interstitial H in amorphous Sn-Zn oxide (Sn:Zn = 1:1), Fermi level at the conduction band minimum, against ½H2; r2SCAN meta-GGA (remark: a learned potential made the glass; the activation energy is too high, to judge by measurements on In-Ga-Zn oxides); std. dev. over samples of the combined lowest formation energy and long-range migration barrier, charge +1 0.06 eV